According to DFT (r2SCAN), an iron dopant on a gallium site in MAX-phase V2GaC (substitution level 1/8) has a N(E) within ~0.4 eV of E_F of 0.534 states/eV per atom, an electron spin polarization in an energy window around E_F of 1.39 %, a net magnetic moment of the simulation cell (spin only) of 2.269 μB and a highest spin magnetic moment among all atomic sites of 3.049 μB.
At the hybrid DFT (HSE06) level, Rb2ZrBr3Cl3 [#42] shows a formation energy of -1.98 eV/atom.
According to DFT-LDA, V2Al3 [#12] (remark: doubtful: the average over energy may be far from the value at the Fermi level itself, and can even change the other way) has a N(E) within ~0.4 eV of E_F of 0.505 states/eV per atom.
According to hybrid DFT (HSE06), a (110) slab of MgIrCoAl [#216] (t_film = 12.6 Å) has a N(E) within ~0.2 eV of E_F of 0.331 states/eV per atom, an electron spin polarization in an energy window around E_F of -16.16 % and a highest spin magnetic moment among all atomic sites of 1.867 μB.
At the rVV10 level, a sheet of Sb6S4Te5 [#8] (2-layer slab) (remark: doubtful) shows a conduction band minimum below the vacuum level of 4.66 eV.
At the DFT (PBEsol) level, a (110) slab of Y5NiAu4 [#123] (t_film = 9.9 Å) shows a γ_surf of 1.08 J m⁻².
In experiments on Cr2AlC (P63/mmc), the density is 5.1 g/cm³. According to DFT (r2SCAN), Cr2AlC [R-3m] has a unit-cell parameter a of 2.836 Å, a lattice constant c of 19.24 Å, a volumetric mass density of 5.314 g/cm3, a mean NN distance of 2.138 Å and a shortest nearest-neighbor distance of 1.950 Å.
According to DFT (r2SCAN), V2Au [Fmmm] has a bulk modulus of 197 GPa.
According to DFT-LDA, a (110) film of Y2RuCo (ca. 7 Å thick, outermost cobalt exchanged for platinum) (remark: doubtful) has an E_vac − E_F of 3.61 eV.
According to HISS, a neutral Pt vacancy (next to 2 Ag and 10 Pt) in Pt7Ag [Fm-3m] (32-atom cell) has a N(E) within ~0.4 eV of E_F of 0.787 states/eV per atom.
According to hybrid DFT (HSE06), Cs4Sn2Br3ClI4 [#12] has a volumetric mass density of 3.950 g/cm3, a mean NN distance of 3.244 Å, a unit-cell parameter a of 8.205 Å, a b of 19.39 Å, a lattice constant c of 8.205 Å and a β (conventional cell) of 91.23 degrees.
According to DFT (PBEsol), a mercury dopant on an indium site in In2Si2O7 [#227] (substitution level 1/8) has a substitutional energy of 4.58 eV.
According to DFT (PBEsol), CdZn3S4 [Cm] has a formation energy of -0.76 eV/atom.
According to DFT (PBEsol), Ga3NPSb [Imm2] has an average volume per atom of 19.1 Å³ per atom.
According to hybrid DFT (HSE06), the (100) surface of Sr2HgAsSb [Cmc21] (9.2 Å film) has a γ_surf of 0.58 J m⁻².
At the DFT (PBEsol) level, MgZr2Mo [#123] shows a N(E) within ~0.2 eV of E_F of 0.935 states/eV per atom and an average band velocity magnitude at E_F of 3.315 10⁵ m/s.
According to MS-PBEl, a (11-20) slab of ordered In0.75Al0.25P [#166] (t_film = 9.5 Å) has an E_vac − E_F of 4.79 eV.
At the DFT (r2SCAN) level, Ir substituting for Ru in MgSc3Ru2 [P4/mmm] (1 in 8) shows a substitutional energy of -1.12 eV.
At the mBEEF level, Zr4Sn4Fe2CoNi [P4] (remark: doubtful: it includes the strain energy of another functional's geometry) shows a formation energy of -0.41 eV/atom.
According to DFT-LDA, Zn3TeSe2 [I212121] has a strong optical absorption onset E_onset at 10 μm⁻¹ of 2.386 eV, a reflectance R at λ = 589 nm of 36.66 %, a real refractive index (589 nm) of 4.049, an extinction coefficient at 589 nm of 0.275, a real refractive index (193 nm) of 1.418 and an extinction coefficient at 193 nm of 2.394.
At the r2SCAN+SOC level, a (11-20) slab of Hf2CBi [#194] (t_film = 5.1 Å) shows a N(E) within ~0.2 eV of E_F of 0.552 states/eV per atom.
At the hybrid DFT (HSE06) level, a sheet of TiSnPtSe6 [#149] (2-layer slab) shows a calculated VBM–CBM gap of 1.08 eV.
At the DFT (r2SCAN) level, a neutral rhodium-site vacancy in Y2Rh3Cu [#166] (24-atom supercell, referenced to the pure elements) shows an E_form of 2.32 eV.
According to PET-OMat-S (machine-learned potential), a (010) slab of HfZr2Cr2N5 [#12] (t_film = 8.9 Å) has a γ_surf of 0.87 J m⁻².